DFT results

We ran HSEsol on SnGe2Cl4 in P-3m1 and found that its computed Eg (direct) is 0.90 eV, its D_calc is 3.16 g/cm3 and its formation energy with respect to competing phases is 66 meV atom⁻¹.
When Li4Mn2P3 in Imm2 is calculated with r2SCAN, the cell volume per atom is 16 Å³/atom.